Calculated properties

| Formula | Symmetry | System | Method | Result |
|---|---|---|---|---|
| tetragonal SrSc<sub>4</sub>Pd<sub>5</sub> | P4/mmm | - | r2SCAN | density 6.91 g/cm³; energy above competing phases 10 meV/atom; cohesive energy 4.68 eV/atom; states at Fermi level 0.54 per eV per atom |
| rhombohedral Ta<sub>4</sub>Nb<sub>2</sub>Mn<sub>7</sub> | R-3m | - | r2SCAN | shear modulus 98 GPa; Young's modulus 236 GPa |
| cubic MnCr<sub>2</sub>Te<sub>4</sub> | Fd-3m | - | r²SCAN+rVV10 | density 5.90 g/cm³; cohesive energy 3.49 eV/atom; states at Fermi level 0.072 per eV per atom |
| orthorhombic Sc<sub>6</sub>Si | Cmcm | spin-restricted | r2SCAN | density 3.14 g/cm³; cohesive energy 4.36 eV/atom; states at Fermi level 1.01 per eV per atom |
| LaYMgO4 | P21/m | - | r2SCAN | net moment 0.0 μB per atom |
| CoGeS4 | C2/m | - | r²SCAN+rVV10 | computed band gap 0.7 eV |
| monoclinic Y<sub>2</sub>MgO<sub>4</sub> | C2/m | - | r2SCAN | net moment 0.0 μB per atom |
| orthorhombic Mn<sub>3</sub>FeGe<sub>3</sub> | Pmma | - | r2SCAN | volume 15 Å³ per atom |